First-principles data

At the HSE06 + one-dimensional multiphonon theory level, Cl_C in 4H-SiC (space group P6₃mc) (C_h site, net magnetic moment 0 μB when the charge is +1 and 1 μB when it is 0) (remark: the spin is unsure; a lower electronic state was found; the carrier changes its orbital on the way; from an extrapolated curve; near or past the s-wave limit, so it only shows fast capture; such values missed their lab check badly, and real capture can be far faster) shows a direct multiphonon capture cross-section at 300 K (electron capture at charge +1) of 2.6e-13 cm², a direct multiphonon capture cross-section at 150 K (electron capture at charge +1) of 5.4e-13 cm², a direct multiphonon capture cross-section at 450 K (electron capture at charge +1) of 1.6e-13 cm², a direct multiphonon capture coefficient at 300 K (electron capture at charge +1) of 5e-06 cm³/s and an activation energy of the capture cross-section near 300 K (electron capture at charge +1) of -0.03 eV.
According to r²SCAN + one-dimensional multiphonon theory with HSE06 coupling, the Ge_Ga-Hᵢ associate in GaN (net spin moment: 1 μB for charge +1, 0 μB for charge 0, metastable defect configuration for charge 0) (remark: one charge is never the lowest (negative U); the pair isn't bound at some charges; near or past the s-wave limit, so it only shows fast capture; such values missed their lab check badly, and real capture can be far faster) has a direct multiphonon capture cross-section at 300 K (electron capture at charge +1) of 3.3e-13 cm².
According to HISS + one-dimensional multiphonon theory with HSE06 coupling, Mo on Hf's site in monoclinic HfO2 (space group P21/c) (net spin 2 μB at charge 0 and 3 μB at charge -1) (remark: such values missed their lab check badly, and real capture can be far faster) has a direct multiphonon capture cross-section at 300 K (electron capture at charge 0) of 1.7e-16 cm².
According to r²SCAN + one-dimensional multiphonon theory with HSE06 coupling, vanadium at the silicon position in beta-Si₃N₄ (μ_tot(q = +1) = 0 μB, μ_tot(q = 0) = 1 μB) (remark: depends on where the coupling is taken; such values missed their lab check badly, and real capture can be far faster) has a direct multiphonon capture cross-section at 300 K (hole capture at charge 0) of 4.9e-19 cm².